Calculated properties

Q: What does LDA give for a (100)-oriented surface of PbSeSnTe (No. 129) (8.8 Å thick film)?
A: The electron affinity (EA) is 4.07 eV.

Q: What does r2SCAN give for a (112̄0)-oriented surface of yttrium scandium aluminum nitride YScAlN₃ (No. 156) (8.0 Å thick film)?
A: The electron affinity (EA) is 2.17 eV.

Task: estimate the r2SCAN result for a (112̄0)-oriented surface of cadmium manganese telluride CdMnTe₂ (No. 156) (9.0 Å thick film) (remark: not the ground state).
Answer: electron affinity (EA) 3.95 eV

Q: What does HSE06 give for a (001)-oriented surface of ruthenium palladium silicide RuPdSi₂ (No. 4) (4.7 Å thick film)?
A: The electron affinity (EA) is 4.55 eV.

Q: What does PBE give for the (100) surface of rutile TiO2 (P42/mnm) (9.3 Å film)?
A: The electron affinity (EA) is 5.28 eV.
When TiO2 (rutile, P42/mnm) is measured, the electron affinity is 3.9 eV (approximate).

Q: What does LDA give for a (112̄0)-oriented surface of As₂Ga₂In₃P₃ (No. 160) (4.1 Å thick film)?
A: The electron affinity (EA) is 3.85 eV.

Task: estimate the HSEsol result for a (100)-oriented surface of cadmium zinc sulfide Cd₂ZnS₃ (No. 119) (8.1 Å thick film).
Answer: electron affinity (EA) 3.96 eV

Task: estimate the RPBE result for a (110)-oriented surface of Si-III (7.1 Å slab, dangling bonds saturated with H).
Answer: electron affinity (EA) 3.50 eV